At the RPBE level, a single O adatom on Co(0001) shows a d(ad–Co), shortest, most stable site of 1.88 Å, a h_ad at the global-minimum site (zero at the clean surface's outermost atom) of 1.20 Å, a QTAIM (Bader) charge at the minimum-energy site of -0.96 e, an absolute Hirshfeld spin moment of the adatom at its most stable site of 0.18 μ_B and an energy in the hcp hollow less that in the fcc hollow of -0.110 eV.